DFT results

## orthorhombic Hf3NSn (space group Cmcm)
r2SCAN results
density ρ: 12.64 g cm⁻³
signed distance to the hull of all other phases (positive above): 13 meV/atom
E_coh: 6.48 eV atom⁻¹
electronic density of states at the Fermi level N(EF): 0.46 per eV per atom

## perovskite CaO3Ti (space group Pnma)
r2SCAN results
energy released on reacting with solid Si: 0.40 eV per Si atom
first-step mass gain due to Si uptake: 23.6 %

## tetragonal Ba2Co2O5 (space group P4/mmm)
r2SCAN+U results
cell volume per atom: 14.0 Å³ per atom

## tetragonal BeNi3 (space group P4/mmm)
r2SCAN, from the elastic constants results
longitudinal elastic wave velocity of the polycrystalline aggregate: 6.64 km s⁻¹
transverse elastic wave velocity vt of the polycrystalline material: 3.69 km s⁻¹
Debye temperature θD calculated from elastic constants: 571 K

## trigonal Fe3KO7Si (space group P3)
r2SCAN+U results
density ρ: 3.81 g cm⁻³
signed distance to the hull of all other phases (positive above): 13 meV/atom

## trigonal Lu2O2Se (space group P-3m1)
r2SCAN results
density ρ: 9.37 g cm⁻³
signed distance to the hull of all other phases (positive above): -75 meV/atom

## BaCo2F6 (space group Fm-3m)
r2SCAN+U results
cell volume per atom: 14.8 Å³ per atom

## Tl2PbCdSe4 (space group P3m1)
r2SCAN+rVV10 results
density ρ: 7.14 g cm⁻³
signed distance to the hull of all other phases (positive above): 105 meV/atom
E_coh: 2.92 eV atom⁻¹
electronic density of states at the Fermi level N(EF): 0.04 per eV per atom

## cubic CoNiSc2 (space group Fm-3m)
PBE results
total magnetic moment per atom: 0.00 μ_B/atom

## hexagonal F3NaPb (space group P63)
HSE06+D3 results
calculated direct gap Eg^dir: 6.08 eV
density ρ: 5.86 g cm⁻³
signed distance to the hull of all other phases (positive above): 74 meV/atom

## tetragonal Al2SnTe4 (space group P4/nbm)
r2SCAN+rVV10 results
density ρ: 5.19 g cm⁻³
signed distance to the hull of all other phases (positive above): 34 meV/atom
E_coh: 3.42 eV atom⁻¹

## double perovskite Ca2NbO6Sc
HSE06 results
calculated direct gap Eg^dir: 4.91 eV